Q: What does r2SCAN+SOC give for an O1 Ra1(11-20) slab (space group P6<sub>3</sub>/mmc) (7.8-Å-thick slab)?
A: The electron affinity (EA) is 0.75 eV.

Q: What does mBEEF give for a Mg2 Si1(100) slab (space group P4/nmm) (4.1-Å-thick slab)?
A: The electron affinity (EA) is 3.12 eV.

Q: What does HSE give for the point defect Co<sub>Rh</sub> (5-fold site) in La2 Rh3 Si4 Zn1 (space group P-4m2) (1-in-12 replacement)?
A: The DOS near E<sub>F</sub> (about ±0.4 eV) is 0.458 states/eV per atom.

Q: What does r²SCAN give for a neutral H interstitial in Sc8C2O (space group C2/m) (33-atom cell, from the pure elements)?
A: The energy of formation is -0.87 eV.

Task: estimate the r²SCAN result for hexagonal NbB<sub>2</sub>.
Answer: mean atomic volume 9.2 Å3/atom

Q: What does GGA-PBEsol give for Ge3 Ni1 Pt2 Zr3 (space group Imm2)?
A: The CBM effective mass is 0.92 m_e.

Q: What does r2SCAN+rVV10 give for Ge substituting for Sn in Pb4SnSeTe4 (space group R-3m) (1 in 4)?
A: The ΔE<sub>sub</sub> is 0.68 eV.

Task: estimate the r2SCAN+D3(BJ) result for Ga5 In1 S2 Se3 Te1 (space group Cm).
Answer: CBM effective mass 0.17 m_e

Task: estimate the HISS result for the (100) surface of Rb2MnHgCl6 (space group Fm-3m) (14.4 Å film) (remark: not the ground state).
Answer: VBM depth below vacuum 7.28 eV

Q: What does HSE give for the point defect N<sub>O</sub> in B1 Nb1 O4 (space group F-43m) (1-in-16 replacement)?
A: The calculated maximum gap around the Fermi energy is 3.449 eV, the calculated HOMO-LUMO energy gap ΔE<sub>HL</sub> is 1.232 eV, the total spin magnetic moment of the cell is 1 Bohr magnetons and the highest spin moment of any atom is 0.580 Bohr magnetons.

Task: estimate the HSE06+D3(BJ) result for Bi1 Ge1 Te3 (space group P-31m).
Answer: formation energy per atom -0.17 eV per atom

Q: What does GGA-PBEsol give for a neutral Mn-on-Li antisite in LiMnPO5 (space group P-1) (32-atom cell, from the pure elements)?
A: The energy of formation is 2.01 eV.